DFT results

Within r2SCAN, VCu3Ru5 (Imm2) (remark: doubtful: the cell and its end members may not have kept one structure) is found to have a mixing enthalpy with respect to I4/mmm VRu₈ and I4/mmm VCu₈ of 14.76 meV atom⁻¹.